Simulation summary

reaction IrCp(CO)* → Ir(CO)* + (Cp)* on Ir(211); harmonic transition-state theory on r²SCAN+rVV10//rev-vdW-DF2 (remark: the same calculation in rev-vdW-DF2 missed its lab check on barriers; the barrier may be far too high, as the top wasn't joined to the reactant; no saddle, as the path falls straight to the products); 300 °C reverse rate constant per site at unit coverages, log10(k/s⁻¹) 5.8
reaction Si2H6* + I* → SiH3SiH2* + HI* on Si-terminated Mo5Si3(110); harmonic transition-state theory on rev-vdW-DF2 (remark: this method missed its lab check on barriers; the path's real top is probably higher; only an estimate, as no saddle converged; a reactant or product has no intact minimum); 300 °C reverse rate constant per site at unit coverages, log10(k/s⁻¹) 12.8
CH3CHCH2* → CH3CHCH* + H* step on a θ-CuAl2(101) slab with mixed Al/Cu termination; harmonic transition-state theory on RPBE//rev-vdW-DF2; 300 °C reverse rate constant per site at unit coverages, log10(k/s⁻¹) 1.4; log10 of the reactive uptake coefficient per gas-surface collision at T = 300 °C -15.7
reaction Zr(C2H5)Cp2Cl* + H* → ZrCp2Cl* + C2H6* on Al-terminated D023-ZrAl3(110); harmonic transition-state theory on RPBE//rev-vdW-DF2; 300 °C reverse rate constant per site at unit coverages, log10(k/s⁻¹) -5.7
the reaction CH3CH2I* → C2H5* + I* on Mo(110) precovered with 8.9 Cl per nm², 1.12 nm² cell; harmonic transition-state theory on rev-vdW-DF2 (remark: this method missed its lab check on clean surfaces' barriers; the layer rearranges into a higher form than its reference, and a lower one may exist; the barrier may be too high, as the path starts above the reactants' lowest state; the saddle is mainly another motion than the bond's breaking); 300 °C reverse rate constant per site at unit coverages, log10(k/s⁻¹) 4.6
surface reaction HCOOH(ads) → HCOO(ads) + H(ads) on Rh(111) precovered with 1.9 ethylcyclopentadienyl groups per nm², 1.57 nm² surface supercell; harmonic transition-state theory on RPBE//rev-vdW-DF2; 300 °C reverse rate constant per site at unit coverages, log10(k/s⁻¹) 5.7
reaction SiH4(a) + F(a) → SiH3(a) + HF(a) on Si-terminated (112) tetragonal WSi2 precovered to 16.9 F per nm², 1.24 nm² surface supercell; harmonic transition-state theory on r²SCAN+rVV10//rev-vdW-DF2 (remark: the same calculation in rev-vdW-DF2 missed its lab check on clean surfaces' barriers; the surface itself rearranges; the layer rearranges into a higher form than its reference, and a lower one may exist; the layer has a lower arrangement that the search missed; may include a further rebuilding of the surface); 300 °C reverse rate constant per site at unit coverages, log10(k/s⁻¹) 1.2
scission of Si3H8* into SiH3SiH2* and SiH3* on Si-terminated TiSi2 (111) in the C54 structure, precovered with 4.4 CH3CH(CH3)O per nm², 1.36 nm² surface supercell; harmonic transition-state theory on rev-vdW-DF2 (remark: this method missed its lab check on clean surfaces' barriers; the surface itself rearranges; the layer rearranges into a higher form than its reference, and a lower one may exist; an adsorbed state may be short-lived; the layer has a lower arrangement that the search missed; the saddle has no imaginary mode on a rigid slab; counts from the reactant's rearranged layer; the top may be too high, as its layer is in a higher form than the reactant's; the search may have missed a lower arrangement of the layer); 300 °C reverse rate constant per site at unit coverages, log10(k/s⁻¹) 1.0
the reaction SiH3Cl* → SiH2Cl* + H* on Co/Si-terminated CoSi(100) precovered with 0.6 iPr-dad per nm², 1.56 nm² cell, iPr-dad: 1,4-diisopropyl-1,4-diazabutadiene; harmonic transition-state theory on r²SCAN+rVV10//rev-vdW-DF2 (remark: the same calculation in rev-vdW-DF2 missed its lab check on clean surfaces' barriers; the slab's lower magnetic state isn't used); 300 °C reverse rate constant per site at unit coverages, log10(k/s⁻¹) 6.0; log10 of the reactive uptake coefficient at 300 °C, excluding site blocking by the layer 0.0
reaction Co(Me-amd)2* → Co(Me-amd)* + Me-amd* on Co(0001), Me-amd: N,N'-dimethylacetamidinate; harmonic transition-state theory on RPBE//rev-vdW-DF2; 300 °C reverse rate constant per site at unit coverages, log10(k/s⁻¹) 1.4; log10 of the reactive uptake coefficient per gas-surface collision at T = 300 °C -17.6
transfer of a 1,3-cyclohexadiene ligand from adsorbed RuO(chd) to the Ru(0001) surface to leave adsorbed RuO, chd: 1,3-cyclohexadiene; harmonic transition-state theory on optB88-vdW//rev-vdW-DF2 (remark: the same calculation in rev-vdW-DF2 missed its lab check on barriers; the barrier may be too low, as DFT didn't follow the whole path); 300 °C reverse rate constant per site at unit coverages, log10(k/s⁻¹) 6.0
reaction Ni(CH2CHCH)(Cp)* → Ni(Cp)* + CH2CHCH* on Ni/Si-terminated NiSi(010) (axes b < a < c); harmonic transition-state theory on rev-vdW-DF2 (remark: this method missed its lab check on barriers); 300 °C reverse rate constant per site at unit coverages, log10(k/s⁻¹) 0.8
reaction SiHCl3* → SiHCl2* + Cl* on Si-terminated tetragonal MoSi2(112) precovered with 3.6 (Cp) per nm², 1.65 nm² surface supercell; harmonic transition-state theory on optB88-vdW//rev-vdW-DF2 (remark: the same calculation in rev-vdW-DF2 missed its lab check on clean surfaces' barriers; the layer rearranges into a higher form than its reference, and a lower one may exist; the barrier may be too high, as the path starts above the reactants' lowest state; the search may have missed a lower arrangement of the layer; DFT didn't follow the whole path); 300 °C reverse rate constant per site at unit coverages, log10(k/s⁻¹) -2.7
Pt(CH2)(CH3)(CO)2(ads) → Pt(CH3)(CO)2(ads) + CH2(ads) on Pt(111); harmonic transition-state theory on r²SCAN+rVV10//rev-vdW-DF2 (remark: the same calculation in rev-vdW-DF2 missed its lab check on barriers; a ligand is bound by another atom than usual; the barrier may be far too high, as the path may not begin at the reactant's lowest pose); 300 °C reverse rate constant per site at unit coverages, log10(k/s⁻¹) 7.4
Al(CH3)3(ads) → Al(CH3)2(ads) + CH3(ads) on the Al-terminated (110) surface of Al3Ti at a CH3CH(CH3)O precoverage of 3.6 nm⁻², 1.4 nm² surface supercell; harmonic transition-state theory on rev-vdW-DF2 (remark: this method missed its lab check on clean surfaces' barriers; the layer rearranges into a higher form than its reference, and a lower one may exist; an adsorbed state may be short-lived; the saddle has no imaginary mode on a rigid slab); 300 °C reverse rate constant per site at unit coverages, log10(k/s⁻¹) 2.6
the reaction Ru(C6H6)(chd)* → Ru(C6H6)* + chd* on Al/Ru-terminated RuAl(110), chd: 1,3-cyclohexadiene; harmonic transition-state theory on RPBE//rev-vdW-DF2 (remark: the path may rise further; only an estimate, as no saddle converged); 300 °C reverse rate constant per site at unit coverages, log10(k/s⁻¹) -19.6; log10 of the reactive uptake coefficient per gas-surface collision at T = 300 °C -23.9
surface reaction Ir(CH2CHCH)* ⟶ Ir* + CH2CHCH* over Si-terminated IrSi (011) (b < a < c) bearing 15.3 Si per nm² of precoverage, 1.57 nm² surface supercell; harmonic transition-state theory on optB88-vdW//rev-vdW-DF2 (remark: the same calculation in rev-vdW-DF2 missed its lab check on clean surfaces' barriers; the surface itself rearranges; an adsorbed state may be short-lived; the layer is metastable; the barrier may be too low, as DFT didn't follow the whole path; may be too fast, as any rise to the separated fragments isn't counted); 300 °C reverse rate constant per site at unit coverages, log10(k/s⁻¹) 3.8
reaction TaHCp2(NH)* → TaHCp2* + NH* on N-terminated ε-TaN(10-11); harmonic transition-state theory on RPBE//rev-vdW-DF2 (remark: an adsorbate's ring lies on the surface, and has nearly left its metal); 300 °C reverse rate constant per site at unit coverages, log10(k/s⁻¹) 1.2
reaction Sc(MeCp)3* → Sc(cyclo[C(CH2)CHCHCHCH])(MeCp)2* + H* on Sc/Si-terminated ScSi(010) (axes c < a < b); harmonic transition-state theory on r²SCAN+rVV10//rev-vdW-DF2 (remark: the same calculation in rev-vdW-DF2 missed its lab check on barriers; an adsorbate's ring lies on the surface, and has nearly left its metal); 300 °C reverse rate constant per site at unit coverages, log10(k/s⁻¹) -4.8
loss of one H atom from adsorbed CNH to the Si/Ti-terminated Ti5Si3(0001) surface, leaving CN* and H*; harmonic transition-state theory on optB88-vdW//rev-vdW-DF2 (remark: the same calculation in rev-vdW-DF2 missed its lab check on barriers; the program warned about an electronic state); 300 °C reverse rate constant per site at unit coverages, log10(k/s⁻¹) 4.0
the reaction Si3H8* + F* → SiH3SiH2SiH2* + HF* on Si-terminated PtSi(011) (axes b < a < c) precovered with 5.1 F per nm², 1.58 nm² cell; harmonic transition-state theory on r²SCAN+rVV10//rev-vdW-DF2 (remark: the same calculation in rev-vdW-DF2 missed its lab check on clean surfaces' barriers); 300 °C reverse rate constant per site at unit coverages, log10(k/s⁻¹) -0.9
SiH3SiH2–H bond-breaking step Si2H6* → SiH3SiH2* + H* on Ni-terminated δ-Ni2Si(100) (b < a < c) with 5.7 Cl nm⁻² preadsorbed, 1.05 nm² surface supercell; harmonic transition-state theory on optB88-vdW//rev-vdW-DF2 (remark: the same calculation in rev-vdW-DF2 missed its lab check on clean surfaces' barriers; the layer rearranges into a higher form than its reference, and a lower one may exist; an adsorbate has partly split; the barrier may be too high, as the path starts above the reactants' lowest state; the saddle has no imaginary mode on a rigid slab); 300 °C reverse rate constant per site at unit coverages, log10(k/s⁻¹) 4.5
the reaction Mo(cyclo[CCHCHCHCH])(Cp)* → Mo(Cp)* + cyclo[CCHCHCHCH]* on Mo/N-terminated β-Mo2N(001); harmonic transition-state theory on r²SCAN+rVV10//rev-vdW-DF2 (remark: the same calculation in rev-vdW-DF2 missed its lab check on barriers; the saddle has no imaginary mode on a rigid slab; the barrier may be too low, as DFT didn't follow the whole path; the barrier may be far too high, as the path may not begin at the reactant's lowest pose); 300 °C reverse rate constant per site at unit coverages, log10(k/s⁻¹) 4.0
the reaction SiI3OC(CH3)(CHC(CH3)(O))* → SiI2OC(CH3)(CHC(CH3)(O))* + I* on Co/Si-terminated CoSi2(110); harmonic transition-state theory on optB88-vdW//rev-vdW-DF2 (remark: the same calculation in rev-vdW-DF2 missed its lab check on barriers; the saddle has no imaginary mode on a rigid slab); 300 °C reverse rate constant per site at unit coverages, log10(k/s⁻¹) -1.7; log10 of the reactive uptake coefficient per gas-surface collision at T = 300 °C 0.0